Relaxed structures from a DFT study of a regular As-As bond near the interface of Al2O3 on As-terminated GaAs(001)

They can include metastable forms and reference structures, such as a clean host or a free molecule. Learned potentials proposed many of the starting structures, and made any amorphous part.

A reaction's end (Al56As56Ga48H6O79), relaxed in r2SCAN:
245
Lattice="11.3358 0 0 0 11.3358 0 -0.0883 -0.3394 31.3893" pbc="T T T"
As 0.923 0.426 0.283
As 9.581 3.536 0.32
As 1.119 6.572 0.308
As 7.547 7.356 0.261
As 4.517 4.614 0.513
As 10.344 10.11 0.542
H 0.078 5.545 0.709
As 4.908 10.224 0.685
As 7.753 1.865 0.788
Ga 8.517 5.496 1.632
Ga 2.844 10.946 1.746
Ga 11.282 2.507 1.781
Ga 2.778 5.534 1.831
Ga 0.084 8.217 1.818
Ga 5.877 8.328 1.805
Ga 5.709 2.943 1.891
Ga 8.713 11.225 2.04
As 4.243 1.281 3.097
As 1.433 3.969 3.155
As 9.928 6.851 3.183
As 4.305 6.963 3.193
As 7.182 4.225 3.308
As 1.5 9.614 3.28
As 7.217 9.751 3.295
As 10.082 1.239 3.463
Ga 2.891 2.634 4.617
Ga 0.032 5.426 4.583
Ga 5.694 11.205 4.564
Ga 8.554 2.714 4.713
Ga 5.673 5.567 4.671
Ga 2.946 8.284 4.707
Ga 8.595 8.297 4.681
Ga 0.149 11.062 4.743
As 7.115 1.233 6.037
As 4.285 4.068 6.043
As 1.478 6.824 6.029
As 1.529 1.209 6.095
As 9.99 4.083 6.105
As 7.13 6.923 6.092
As 10.01 9.68 6.107
As 4.326 9.774 6.057
Ga 0.06 2.605 7.482
Ga 5.698 2.644 7.455
Ga 2.867 5.439 7.491
Ga 8.534 5.477 7.497
Ga 0.078 8.234 7.476
Ga 5.713 8.341 7.486
Ga 2.914 11.131 7.522
Ga 8.541 11.124 7.458
As 4.322 1.225 8.91
As 9.958 1.191 8.883
As 1.458 4.013 8.909
As 7.114 4.035 8.883
As 4.29 6.888 8.876
As 9.97 6.865 8.9
As 1.474 9.667 8.88
As 7.138 9.719 8.905
Ga 2.876 2.602 10.327
Ga 8.523 2.603 10.298
Ga 0.013 5.415 10.309
Ga 5.702 5.465 10.29
Ga 2.866 8.264 10.322
Ga 8.54 8.266 10.308
Ga 0.021 11.054 10.282
Ga 5.731 11.142 10.32
As 1.442 1.131 11.674
As 9.891 4.042 11.721
As 4.293 4.056 11.709
As 1.441 6.811 11.716
As 7.135 6.839 11.732
As 4.29 9.712 11.692
As 9.928 9.663 11.735
As 7.153 1.183 11.756
Ga 11.291 2.528 13.01
Ga 5.736 2.66 13.104
Ga -0.032 8.172 13.111
Ga 5.72 8.307 13.075
Ga 2.87 11.092 13.139
Ga 2.842 5.405 13.164
Ga 8.486 5.417 13.243
Ga 8.537 11.066 13.209
As 1.394 3.849 14.424
As 9.991 1.166 14.538
As 4.297 1.274 14.472
As 4.327 6.899 14.493
As 1.416 9.577 14.455
As 7.072 9.626 14.607
As 7.075 3.97 14.682
As 9.948 6.808 14.662
Ga 5.687 -0.124 15.894
Ga 11.253 5.098 15.901
Ga 2.856 8.249 15.909
Ga 0.142 11.05 15.903
Ga 2.827 2.567 15.978
Ga 5.512 5.381 16.005
Ga 8.555 2.485 16.072
Ga 8.568 8.296 16.107
As 1.944 6.13 16.989
As 9.597 10.221 17.136
As 3.721 10.272 17.136
As 1.877 0.683 17.39
As 3.728 4.411 17.422
As 7.05 1.089 17.543
As 10.156 3.625 17.487
As 7.082 6.733 17.463
H 5.953 2.178 17.711
H 1.458 6.362 18.4
Al 8.676 5.197 18.562
Al 10.009 9.839 19.396
Al 4.217 10.281 19.486
O 9.726 6.077 19.663
Al 6.358 7.406 19.659
O 10.861 8.317 19.919
O 5.044 8.756 19.992
O 5.294 0.296 20.099
O 8.151 4.309 20.133
O 8.372 10.117 20.104
O 2.187 7.467 20.218
O 2.548 10.291 20.177
Al 7.232 0.109 20.293
O 2.695 1.95 20.308
O 5.064 6.274 20.306
Al 1.447 0.543 20.441
Al 1.154 9.045 20.375
O 0.034 10.629 20.413
O 5.431 3.246 20.468
O 8.213 1.578 20.576
Al 4.409 1.785 20.611
O 0.226 1.932 20.62
O 0.327 4.602 20.651
Al 3.905 7.565 20.652
O 7.714 7.714 20.742
Al 7.202 3.052 20.823
O 2.805 4.64 20.778
Al 1.529 5.879 20.797
Al 9.858 4.717 20.894
Al 9.565 7.39 20.872
Al 1.506 3.236 20.96
Al 4.56 4.751 21.1
Al 9.949 1.616 21.286
Al 7.846 9.19 21.822
O 9.645 3.226 22.061
O 9.714 6.025 22.125
O 9.574 8.854 22.116
O 7.168 10.866 22.122
O 1.028 9.014 22.153
O 1.715 0.572 22.319
O 4.361 1.606 22.378
O 3.73 7.744 22.385
Al 10.895 10.076 22.375
O 10.088 0.349 22.491
O 1.349 6.335 22.528
O 6.954 2.828 22.61
O 4.797 4.942 22.773
O 1.472 3.389 22.912
Al 2.059 7.907 23.015
O 4.157 10.212 23.021
Al 3.325 0.308 23.061
O 6.681 8.461 23.137
Al 4.942 8.752 23.229
Al 8.539 2.97 23.417
Al 5.534 2.229 23.503
Al 1.315 1.753 23.633
Al 1.334 5.013 23.705
Al 7.499 0.066 23.786
Al 9.523 5.868 23.831
O 8.563 1.449 24.234
O 11.163 10.254 24.169
O 8.501 4.443 24.338
O 5.974 0.731 24.423
O 8.72 7.295 24.425
Al 10.011 0.326 24.535
Al 4.6 5.037 24.495
O 2.7 1.042 24.555
O 11.232 1.734 24.623
O 11.081 5.311 24.59
O 8.641 10.29 24.556
O 4.98 3.276 24.742
O 2.744 5.525 24.659
O 2.066 8.497 24.679
Al 6.751 7.567 24.778
O 4.946 8.145 24.896
O 6.272 5.857 25.061
Al 9.096 8.773 25.343
Al 0.735 9.487 25.411
Al 7.522 4.825 25.797
Al 3.53 8.796 25.781
Al 5.488 0.165 26.064
O 4.082 10.452 26.059
Al 2.722 0.496 26.314
O 7.553 8.382 26.253
O 10.693 8.626 26.266
Al 11.228 1.882 26.43
Al 10.776 5.023 26.369
O 10.197 0.403 26.462
Al 4.859 3.202 26.501
O 4.125 4.773 26.518
Al 2.717 5.797 26.472
O 1.637 10.437 26.479
O 8.987 5.557 26.615
O 4.436 1.469 26.815
O 1.632 1.966 26.754
O 6.634 3.627 26.81
O 6.927 -0.181 26.874
O 10.496 3.399 26.905
O 3.149 7.5 26.935
O 1.056 5.446 26.959
Al 7.652 8.231 27.981
Al 11.043 8.526 28.086
Al 10.213 0.15 28.23
Al 8.792 5.539 28.403
Al 1.768 2.307 28.514
O 7.355 6.569 28.485
Al 6.871 -0.087 28.591
O 11.032 1.659 28.603
Al 6.822 3.375 28.601
O 0.978 7.463 28.644
O 9.348 8.4 28.62
O 2.536 0.644 28.709
O 3.538 2.916 28.706
Al 2.904 7.556 28.732
O 0.057 10.179 28.67
O 8.494 3.836 28.832
O 10.472 5.378 28.78
Al 4.378 1.231 28.908
O 6.236 1.753 28.878
Al 10.441 3.408 28.855
Al 0.955 5.588 28.894
O 5.087 10.899 28.924
O 2.828 5.721 28.951
O 8.713 -0.182 29.096
O 0.92 3.736 29.167
O 5.668 4.678 29.165
O 7.049 9.356 29.207
O 4.758 7.599 29.301
O 2.858 9.268 29.307
Al 1.673 10.593 29.398
Al 3.91 4.407 29.568
Al 6.036 6.376 29.758
Al 4.658 9.379 29.767
Al 8.729 9.514 29.985
H 7.367 1.076 30.776
O 4.126 1.291 30.764
H 4.084 2.18 31.234
H 4.587 0.616 31.334

A reaction's end (Al56As56Ga48H6O79), relaxed in r2SCAN:
245
Lattice="11.3358 0 0 0 11.3358 0 -0.0883 -0.3394 31.3893" pbc="T T T"
H 9.084 2.991 0.015
As 10.186 4.046 0.16
As 3.567 3.58 0.312
As 7.502 7.362 0.3
As 0.812 0.406 0.366
As 1.721 7.165 0.397
As 10.234 10.097 0.605
As 7.474 1.598 0.724
As 4.549 9.906 0.723
H 5.463 11.045 1.154
Ga 8.586 5.485 1.547
Ga 5.402 2.589 1.634
Ga 0.04 2.571 1.723
Ga 2.794 5.399 1.748
Ga 0.058 8.206 1.852
Ga 5.873 8.189 1.905
Ga 2.638 11.005 1.915
Ga 8.606 11.246 2.138
As 7.121 3.965 2.974
As 4.131 1.162 3.216
As 1.421 3.976 3.218
As 4.327 6.757 3.168
As 9.91 6.795 3.178
As 7.158 9.686 3.348
As 10.095 1.277 3.404
As 1.422 9.539 3.377
Ga 8.49 2.656 4.614
Ga 5.742 5.341 4.556
Ga 11.313 5.365 4.617
Ga 5.626 11.098 4.634
Ga 2.813 2.586 4.674
Ga 2.926 8.13 4.674
Ga 8.555 8.208 4.68
Ga 0.082 11.058 4.757
As 7.087 1.175 6.015
As 4.297 3.979 6.03
As 1.44 6.747 6.044
As 7.105 6.77 6.04
As 1.47 1.151 6.139
As 9.902 4.004 6.084
As 4.269 9.634 6.065
As 9.954 9.63 6.093
Ga -0.016 2.545 7.487
Ga 5.681 2.559 7.462
Ga 2.857 5.358 7.477
Ga 8.5 5.394 7.507
Ga 0.04 8.188 7.466
Ga 5.687 8.205 7.458
Ga 2.869 11.036 7.523
Ga 8.493 11.06 7.454
As 4.293 1.135 8.899
As 9.907 1.12 8.894
As 1.423 3.943 8.892
As 7.082 3.958 8.899
As 4.26 6.8 8.883
As 9.941 6.8 8.89
As 1.43 9.597 8.894
As 7.097 9.623 8.878
Ga 2.842 2.524 10.311
Ga 8.488 2.533 10.316
Ga -0.008 5.355 10.301
Ga 5.672 5.387 10.302
Ga 2.835 8.191 10.324
Ga 8.511 8.199 10.301
Ga -0.017 10.993 10.291
Ga 5.701 11.052 10.31
As 1.413 1.067 11.677
As 4.256 3.978 11.707
As 9.868 3.981 11.721
As 1.411 6.744 11.723
As 7.107 6.774 11.732
As 4.261 9.64 11.696
As 9.893 9.597 11.739
As 7.117 1.105 11.759
Ga 11.269 2.471 13.015
Ga 5.704 2.592 13.106
Ga 11.276 8.112 13.116
Ga 5.697 8.241 13.081
Ga 2.846 11.03 13.141
Ga 2.819 5.338 13.166
Ga 8.463 5.358 13.243
Ga 8.51 11.004 13.217
As 1.373 3.79 14.434
As 9.968 1.11 14.543
As 4.271 1.213 14.481
As 4.303 6.835 14.5
As 1.393 9.516 14.459
As 7.048 9.564 14.615
As 7.049 3.913 14.682
As 9.918 6.752 14.67
Ga 11.234 5.05 15.901
Ga 2.838 8.195 15.915
Ga 0.121 10.99 15.906
Ga 5.668 11.154 15.9
Ga 2.805 2.51 15.991
Ga 5.493 5.326 16.019
Ga 8.538 2.44 16.075
Ga 8.541 8.242 16.124
As 1.923 6.079 17.002
As 3.712 10.209 17.147
As 9.585 10.16 17.146
As 1.861 0.62 17.396
As 3.706 4.36 17.436
As 7.039 1.038 17.541
As 10.137 3.59 17.489
As 7.048 6.691 17.498
H 5.939 2.124 17.706
H 1.433 6.309 18.417
Al 8.681 5.184 18.567
Al 10.02 9.81 19.41
Al 4.227 10.222 19.497
O 9.714 6.081 19.674
Al 6.371 7.358 19.721
O 10.879 8.294 19.955
O 5.043 8.691 20.019
O 5.3 0.246 20.09
O 8.166 4.291 20.124
O 8.385 10.086 20.114
O 2.218 7.46 20.229
O 2.557 10.273 20.166
Al 7.251 0.081 20.293
O 2.711 1.951 20.264
Al 1.462 0.53 20.401
O 5.456 3.204 20.407
Al 1.173 9.037 20.389
O 0.045 10.615 20.407
O 5.108 6.217 20.452
O 8.242 1.553 20.559
Al 4.426 1.749 20.57
O 0.241 1.92 20.598
O 0.332 4.591 20.602
Al 3.921 7.511 20.714
Al 7.225 3.022 20.792
O 2.817 4.649 20.793
Al 1.521 5.876 20.763
O 7.716 7.701 20.799
Al 1.513 3.23 20.922
Al 9.863 4.714 20.897
Al 9.567 7.384 20.904
Al 4.569 4.652 21.117
Al 9.969 1.612 21.28
Al 7.842 9.187 21.871
O 9.673 3.226 22.053
O 9.7 6.01 22.144
O 9.58 8.856 22.146
O 7.181 10.873 22.119
O 1.048 9.015 22.167
O 1.754 0.572 22.273
O 4.386 1.643 22.341
O 3.735 7.665 22.45
Al 10.913 10.069 22.387
O 10.129 0.353 22.495
O 1.286 6.329 22.485
O 6.984 2.849 22.572
O 4.819 4.469 22.836
O 1.459 3.4 22.866
Al 3.382 0.344 23.016
Al 2.039 7.862 23.024
O 4.11 10.192 22.953
O 6.643 8.479 23.179
Al 4.899 8.758 23.287
Al 5.431 2.553 23.441
Al 8.543 3.008 23.397
Al 1.325 1.757 23.551
Al 1.277 5.015 23.669
Al 7.477 0.176 23.755
Al 9.481 5.889 23.858
O 8.612 1.499 24.22
O 11.163 10.255 24.195
O 8.441 4.462 24.338
O 5.987 0.887 24.385
O 8.726 7.344 24.446
Al 10.02 0.352 24.519
O 2.722 1.1 24.487
O 2.737 5.565 24.544
O -0.06 1.755 24.58
Al 4.572 5.006 24.562
O 11.046 5.311 24.594
O 8.615 10.366 24.564
O 2.007 8.405 24.69
Al 6.696 7.621 24.828
O 4.966 3.283 24.948
O 6.241 5.887 25.003
O 4.878 8.19 24.958
Al 9.082 8.838 25.34
Al 0.729 9.45 25.423
Al 7.441 4.829 25.808
Al 3.433 8.968 25.839
Al 5.594 0.328 26.036
O 4.231 10.553 25.961
Al 2.836 0.499 26.169
Al 2.711 6.014 26.327
O 7.543 8.454 26.26
O 10.67 8.697 26.326
Al -0.046 1.926 26.356
Al 10.756 5.075 26.404
O 1.893 10.297 26.369
O 10.296 0.452 26.466
O 4.104 4.99 26.461
O 8.927 5.541 26.582
Al 4.699 3.345 26.724
O 4.413 1.485 26.837
O 1.669 1.814 26.804
O 1.092 5.567 26.85
O 10.577 3.418 26.91
O 6.924 0.067 27.031
O 6.528 3.796 26.983
O 3.106 7.636 26.992
Al 7.69 8.316 27.987
Al 10.296 0.238 28.239
Al 11.019 8.63 28.17
O 3.695 3.111 28.422
Al 8.785 5.573 28.361
Al 1.708 2.321 28.537
O 7.38 6.639 28.483
O 10.515 5.462 28.566
O 11.125 1.735 28.705
Al 1.009 5.659 28.706
O 0.949 7.523 28.688
O 9.323 8.569 28.699
O 0.178 10.287 28.651
Al 6.873 0.108 28.775
Al 4.392 1.36 28.754
Al 6.784 3.518 28.754
Al 2.88 7.635 28.815
Al 10.517 3.497 28.914
O 8.494 3.922 28.914
O 5.048 -0.268 29.04
O 8.778 -0.073 29.019
O 6.159 1.913 29.041
O 1.015 3.859 29.045
O 2.818 5.805 29.027
O 2.606 0.862 29.078
O 6.928 9.379 29.14
O 4.75 7.676 29.312
O 2.901 9.389 29.295
O 5.627 4.803 29.411
Al 1.722 10.697 29.543
Al 3.856 4.445 29.633
Al 6.063 6.517 29.744
Al 4.727 9.457 29.666
Al 8.552 9.777 30.051
O 7.143 -0.239 30.798
H 0.663 5.874 31.058
H 6.378 10.62 31.18

A reaction's end (Al56As56Ga48H6O79), relaxed in r2SCAN:
245
Lattice="11.3358 0 0 0 11.3358 0 -0.0883 -0.3394 31.3893" pbc="T T T"
H 8.793 2.675 0.052
As 9.895 3.724 0.131
As 0.967 0.376 0.291
As 1.189 6.544 0.307
As 7.554 7.322 0.276
As 6.757 0.58 0.496
As 4.565 4.422 0.532
As 10.364 10.064 0.555
H 0.154 5.525 0.716
As 4.966 10.165 0.698
Ga 8.554 5.419 1.542
Ga 11.319 2.443 1.677
Ga 5.709 2.55 1.787
Ga 2.821 5.41 1.803
Ga 0.103 8.154 1.798
Ga 5.952 8.218 1.895
Ga 2.85 10.992 1.854
Ga 8.537 11.056 2.003
As 1.429 3.878 3.132
As 7.191 3.995 3.101
As 9.934 6.76 3.148
As 4.211 1.194 3.228
As 4.298 6.87 3.171
As 9.977 1.177 3.287
As 1.514 9.531 3.268
As 7.226 9.592 3.426
Ga 5.708 5.385 4.535
Ga 8.549 2.63 4.643
Ga 0.026 5.333 4.554
Ga 0.07 11.016 4.63
Ga 5.687 11.079 4.634
Ga 2.818 2.567 4.664
Ga 8.61 8.115 4.729
Ga 2.945 8.186 4.707
As 7.127 1.161 6.022
As 4.294 3.984 6.007
As 1.465 6.733 6.011
As 1.451 1.104 6.068
As 9.973 3.986 6.069
As 7.106 6.736 6.059
As 10.008 9.6 6.066
As 4.304 9.661 6.085
Ga 5.695 2.56 7.438
Ga 8.541 11.037 7.438
Ga 0.027 2.52 7.471
Ga 2.874 5.357 7.466
Ga 8.527 5.357 7.493
Ga 0.075 8.165 7.454
Ga 5.713 8.205 7.464
Ga 2.869 11.045 7.506
As 4.298 1.145 8.878
As 9.941 1.107 8.881
As 1.45 3.933 8.879
As 7.102 3.94 8.887
As 4.281 6.796 8.874
As 9.958 6.788 8.869
As 1.456 9.585 8.882
As 7.131 9.621 8.87
Ga 2.867 2.53 10.311
Ga 8.513 2.519 10.302
Ga 0.011 5.347 10.284
Ga 5.698 5.384 10.292
Ga 2.861 8.188 10.317
Ga 8.538 8.191 10.294
Ga 0.01 10.983 10.284
Ga 5.718 11.057 10.286
As 1.436 1.066 11.668
As 7.134 1.102 11.742
As 4.28 3.984 11.704
As 9.886 3.978 11.704
As 1.43 6.742 11.707
As 7.13 6.774 11.723
As 4.285 9.644 11.681
As 9.916 9.594 11.733
Ga 11.288 2.474 13.003
Ga 5.731 2.595 13.097
Ga -0.034 8.112 13.109
Ga 5.72 8.248 13.071
Ga 2.869 11.031 13.132
Ga 2.837 5.346 13.16
Ga 8.489 5.359 13.236
Ga 8.527 11.007 13.208
As 1.385 3.799 14.423
As 9.982 1.119 14.533
As 4.294 1.216 14.466
As 4.32 6.848 14.489
As 1.412 9.523 14.455
As 7.066 9.573 14.608
As 7.071 3.919 14.672
As 9.943 6.756 14.662
Ga 11.252 5.055 15.907
Ga 2.857 8.205 15.917
Ga 0.14 11.008 15.899
Ga 5.683 11.163 15.9
Ga 2.827 2.518 15.966
Ga 5.516 5.339 16.005
Ga 8.554 2.449 16.075
Ga 8.567 8.253 16.112
As 1.952 6.079 16.996
As 3.715 10.237 17.149
As 9.596 10.181 17.136
As 1.873 0.653 17.382
As 3.735 4.356 17.416
As 7.047 1.054 17.541
As 10.138 3.607 17.5
As 7.07 6.716 17.472
H 5.951 2.144 17.701
H 1.475 6.307 18.414
Al 8.676 5.203 18.581
Al 10.004 9.857 19.412
Al 4.213 10.302 19.503
O 9.719 6.099 19.679
Al 6.356 7.428 19.668
O 10.855 8.338 19.942
O 5.048 8.779 20.003
O 5.289 0.318 20.115
O 8.369 10.138 20.117
O 8.15 4.331 20.151
O 2.188 7.494 20.22
O 2.545 10.318 20.195
Al 7.232 0.131 20.303
O 2.696 1.966 20.327
O 5.055 6.296 20.297
Al 1.15 9.069 20.388
O 0.031 10.654 20.427
Al 1.449 0.563 20.481
O 5.432 3.262 20.475
O 8.212 1.603 20.582
Al 4.409 1.805 20.639
O 0.228 1.951 20.641
O 0.322 4.619 20.652
Al 3.906 7.59 20.663
Al 7.202 3.075 20.839
O 2.802 4.66 20.771
Al 1.524 5.9 20.784
O 7.704 7.738 20.763
Al 9.857 4.745 20.918
Al 9.558 7.414 20.892
Al 1.506 3.26 20.974
Al 4.558 4.773 21.091
Al 9.948 1.642 21.302
Al 7.831 9.214 21.848
O 9.648 3.255 22.072
O 9.713 6.056 22.149
O 9.563 8.883 22.139
O 7.17 10.901 22.136
O 1.021 9.038 22.165
O 1.722 0.612 22.352
O 4.37 1.644 22.41
O 3.729 7.769 22.394
Al 10.89 10.1 22.393
O 10.08 0.37 22.505
O 1.332 6.353 22.511
O 6.961 2.858 22.624
O 4.81 4.974 22.759
O 1.484 3.429 22.927
Al 2.052 7.912 23.008
O 4.139 10.248 23.019
Al 3.33 0.351 23.1
O 6.655 8.509 23.168
Al 4.911 8.792 23.268
Al 8.545 3.021 23.431
Al 5.545 2.275 23.532
Al 1.337 1.799 23.663
Al 1.322 5.055 23.714
Al 7.514 0.121 23.788
Al 9.524 5.927 23.864
O 8.58 1.501 24.246
O 11.177 10.302 24.191
O 8.49 4.499 24.339
Al 10.022 0.376 24.542
O 6.011 0.791 24.466
Al 4.606 5.102 24.475
O 8.719 7.357 24.451
O 2.705 1.063 24.598
O 11.22 1.802 24.601
O 11.085 5.37 24.626
O 2.756 5.589 24.624
O 8.649 10.353 24.586
O 2.038 8.465 24.668
O 5.003 3.348 24.755
Al 6.702 7.658 24.824
O 4.898 8.242 24.945
O 6.261 5.935 25.061
Al 9.09 8.827 25.362
Al 0.737 9.47 25.398
Al 7.517 4.904 25.792
Al 3.443 8.975 25.836
Al 5.582 0.283 26.147
O 4.189 10.567 26.122
O 7.537 8.483 26.272
O 10.689 8.677 26.291
Al 2.765 0.531 26.388
Al 11.227 1.985 26.393
Al 10.795 5.122 26.437
Al 2.741 5.927 26.418
O 1.833 10.29 26.422
O 10.255 0.477 26.481
Al 4.874 3.315 26.513
O 4.126 4.876 26.507
O 8.977 5.629 26.6
O 1.625 2.027 26.706
O 6.639 3.732 26.842
O 4.493 1.589 26.855
O 10.511 3.479 26.937
O 7.001 0.019 27.026
O 1.107 5.557 26.956
O 3.16 7.6 26.959
Al 7.663 8.365 28.002
Al 11.052 8.613 28.117
Al 10.264 0.25 28.253
Al 8.806 5.632 28.381
O 2.55 0.672 28.527
Al 1.741 2.383 28.468
O 7.393 6.688 28.487
O 11.115 1.744 28.645
Al 6.817 3.507 28.639
O 9.347 8.564 28.642
O 0.125 10.273 28.635
O 3.502 3.002 28.703
O 10.509 5.508 28.675
O 1.008 7.572 28.683
Al 6.9 0.13 28.761
Al 2.95 7.645 28.751
O 5.102 -0.298 28.945
Al 4.37 1.349 28.873
Al 10.491 3.509 28.921
O 8.488 3.965 28.873
Al 1.003 5.692 28.882
O 6.205 1.919 28.992
O 2.865 5.831 29.031
O 0.965 3.853 29.128
O 8.773 -0.048 29.153
O 5.643 4.799 29.169
O 4.82 7.69 29.29
O 7.024 9.45 29.254
O 2.956 9.352 29.352
Al 1.744 10.651 29.365
Al 3.901 4.47 29.607
Al 6.074 6.465 29.725
Al 4.812 9.467 29.697
Al 8.715 9.675 30.022
O 3.804 1.308 30.689
H 3.842 2.208 31.181
H 4.276 0.663 31.251

A reaction's end (Al56As56Ga48H6O79), relaxed in r2SCAN:
245
Lattice="11.3358 0 0 0 11.3358 0 -0.0883 -0.3394 31.3893" pbc="T T T"
As 9.904 3.728 0.134
As 3.736 3.55 0.253
As 1.139 6.501 0.326
H 5.419 10.72 0.263
As 0.932 0.319 0.409
As 7.459 7.338 0.352
As 7.102 0.872 0.5
As 10.344 10.017 0.556
H 0.093 5.466 0.684
As 3.788 8.929 0.788
H 6.198 11.223 1.236
Ga 8.453 5.366 1.542
Ga 5.549 2.566 1.626
Ga 11.291 2.386 1.696
Ga 2.763 5.229 1.725
Ga 0.007 8.061 1.831
Ga 5.739 8.069 1.941
Ga 2.659 10.731 2.007
Ga 8.626 11.051 2.051
As 4.173 1.03 3.109
As 7.043 3.925 3.059
As 1.354 3.81 3.164
As 4.208 6.607 3.221
As 9.827 6.669 3.159
As 7.111 9.567 3.319
As 9.983 1.15 3.375
As 1.276 9.407 3.438
Ga 2.774 2.408 4.589
Ga 8.415 2.548 4.614
Ga 5.63 5.224 4.618
Ga 11.261 5.24 4.576
Ga 5.604 10.999 4.61
Ga 2.821 8.013 4.704
Ga 8.461 8.07 4.67
Ga 11.272 10.94 4.777
As 7.027 1.073 6.028
As 4.194 3.822 6.03
As 4.215 9.539 6.037
As 1.404 1.027 6.095
As 9.85 3.897 6.065
As 1.353 6.617 6.057
As 7.018 6.667 6.059
As 9.839 9.502 6.11
Ga 11.28 2.448 7.464
Ga 5.614 2.454 7.469
Ga 2.787 5.238 7.476
Ga 8.444 5.295 7.497
Ga 5.621 8.127 7.46
Ga 11.302 8.084 7.467
Ga 2.813 10.937 7.498
Ga 8.421 10.962 7.472
As 4.223 1.039 8.9
As 9.861 1.032 8.883
As 1.358 3.846 8.901
As 7.023 3.869 8.891
As 4.196 6.707 8.869
As 9.871 6.709 8.895
As 1.372 9.507 8.878
As 7.024 9.541 8.897
Ga 2.793 2.445 10.317
Ga 8.446 2.458 10.304
Ga 5.626 5.317 10.294
Ga 11.274 5.28 10.303
Ga 2.784 8.111 10.312
Ga 8.457 8.127 10.309
Ga 11.278 10.919 10.285
Ga 5.64 10.98 10.322
As 1.365 0.996 11.685
As 4.21 3.915 11.704
As 9.815 3.914 11.72
As 1.362 6.679 11.72
As 7.054 6.707 11.737
As 9.849 9.536 11.74
As 4.204 9.566 11.698
As 7.07 1.045 11.754
Ga 11.232 2.423 13.013
Ga 5.673 2.546 13.104
Ga 11.242 8.062 13.116
Ga 5.656 8.19 13.086
Ga 2.808 10.97 13.148
Ga 2.783 5.289 13.164
Ga 8.426 5.307 13.246
Ga 8.475 10.963 13.216
As 1.335 3.751 14.434
As 9.931 1.078 14.547
As 4.241 1.167 14.476
As 4.262 6.791 14.509
As 1.355 9.468 14.474
As 7.014 9.526 14.611
As 7.013 3.873 14.689
As 9.885 6.709 14.669
Ga 11.211 5.02 15.91
Ga 2.809 8.161 15.936
Ga 0.089 10.964 15.904
Ga 5.641 11.119 15.903
Ga 2.782 2.478 15.978
Ga 5.467 5.296 16.028
Ga 8.518 2.425 16.085
Ga 8.516 8.215 16.116
As 1.905 6.04 17.026
As 9.549 10.143 17.136
As 3.682 10.194 17.157
As 1.832 0.609 17.389
As 3.686 4.316 17.438
As 7.021 1.018 17.541
As 10.097 3.595 17.512
As 7.02 6.703 17.496
H 5.923 2.105 17.712
H 1.413 6.251 18.449
Al 8.685 5.248 18.576
Al 10.035 9.888 19.404
Al 4.239 10.311 19.499
O 9.73 6.164 19.663
Al 6.393 7.443 19.712
O 10.904 8.377 19.95
O 5.075 8.789 20.02
O 5.3 0.342 20.085
O 8.177 4.396 20.148
O 8.411 10.189 20.118
O 2.721 2.039 20.25
O 2.242 7.558 20.213
O 2.576 10.367 20.18
Al 7.265 0.181 20.265
Al 1.475 0.621 20.401
O 5.474 3.302 20.405
O 5.121 6.312 20.434
Al 1.192 9.129 20.384
O 0.059 10.705 20.397
O 8.25 1.658 20.551
Al 4.437 1.85 20.558
O 0.255 2.013 20.594
O 0.35 4.684 20.599
Al 1.543 5.971 20.74
Al 3.943 7.611 20.7
Al 7.238 3.123 20.804
O 2.836 4.738 20.779
O 7.743 7.8 20.777
Al 1.529 3.322 20.915
Al 9.885 4.811 20.901
Al 9.59 7.473 20.894
Al 4.586 4.753 21.11
Al 9.981 1.714 21.274
Al 7.871 9.297 21.847
O 9.697 3.326 22.053
O 9.739 6.114 22.146
O 9.603 8.954 22.136
O 7.2 10.981 22.106
O 1.063 9.113 22.16
O 1.771 0.674 22.276
O 4.401 1.763 22.331
O 3.766 7.777 22.435
Al 10.929 10.171 22.381
O 10.148 0.457 22.49
O 1.325 6.428 22.467
O 7.008 2.976 22.582
O 4.842 4.604 22.827
O 1.48 3.5 22.86
Al 3.406 0.456 23.009
Al 2.068 7.966 23.006
O 4.14 10.306 22.959
O 6.682 8.586 23.158
Al 4.938 8.871 23.263
Al 5.452 2.664 23.437
Al 8.57 3.13 23.404
Al 1.349 1.861 23.555
Al 7.507 0.29 23.738
Al 1.316 5.118 23.656
Al 9.543 6.012 23.867
O 8.639 1.614 24.215
O 11.181 10.366 24.192
O 8.506 4.585 24.349
O 6.012 1.009 24.358
Al 10.043 0.469 24.522
O 2.756 1.213 24.482
O 8.772 7.463 24.456
O -0.03 1.86 24.596
Al 4.608 5.139 24.556
O 11.109 5.435 24.612
O 2.754 5.669 24.552
O 8.644 10.481 24.556
O 2.047 8.531 24.662
Al 6.737 7.751 24.818
O 4.981 3.411 24.93
O 4.924 8.318 24.939
O 6.296 6.017 24.997
Al 9.13 8.962 25.338
Al 0.774 9.568 25.401
Al 7.515 4.984 25.809
Al 3.474 9.093 25.806
Al 5.642 0.464 26.016
O 4.286 10.675 25.979
Al 2.882 0.627 26.169
Al 2.721 6.112 26.335
O 7.58 8.591 26.263
O 10.728 8.814 26.32
O 1.937 10.422 26.34
Al -0.008 2.044 26.375
Al 10.84 5.198 26.43
O 10.313 0.577 26.49
O 4.148 5.129 26.453
O 9.015 5.683 26.605
Al 4.74 3.485 26.702
O 4.469 1.629 26.813
O 1.715 1.939 26.806
O 7.048 0.234 26.933
O 10.638 3.546 26.941
O 6.578 3.94 26.94
O 3.136 7.746 26.936
O 1.131 5.7 26.952
Al 7.731 8.472 27.991
Al 11.102 8.764 28.155
Al 10.341 0.371 28.261
O 3.741 3.255 28.4
Al 8.86 5.712 28.386
Al 1.76 2.448 28.545
O 7.472 6.8 28.505
O 0.232 10.426 28.646
Al 6.967 0.332 28.66
Al 4.45 1.522 28.732
O 11.191 1.85 28.708
Al 6.83 3.687 28.704
O 10.563 5.575 28.693
O 1.035 7.694 28.724
Al 2.98 7.777 28.74
O 9.384 8.745 28.661
O 5.181 -0.087 28.873
O 8.525 4.062 28.891
Al 1.057 5.818 28.913
O 6.24 2.075 28.989
Al 10.571 3.613 28.957
O 8.805 0.109 29.1
O 2.679 0.983 29.057
O 1.071 3.967 29.119
O 2.913 5.973 29.086
O 4.898 7.843 29.131
O 3.03 9.541 29.136
O 7.022 9.589 29.186
O 5.67 4.943 29.355
Al 4.897 9.62 29.418
Al 1.822 10.797 29.502
Al 3.917 4.57 29.637
Al 6.113 6.641 29.713
Al 8.691 9.873 30.021
O 4.662 9.88 31.132
H 8.745 2.332 31.298
